Crystal  System  Functional  Remark  Intensity-weighted band center in the harmonic approximation [1/cm]
(101) surface of α-cristobalite SiO2 with 4.9 Q³ silanols/nm²  band of the rock of CH3 bonded to Si (the highest in wavenumber of 3 such; 3 modes per cell) at the reacting site before the step O-SiMe3* + GaMe3 → O-GaMe2* + SiMe4 (earlier: SiMe3(NMe2) binds at O-H and loses NMe2 as HNMe2), 1.6 nm² cell  DFT-PBEsol  such values missed their lab check in r2SCAN+rVV10  831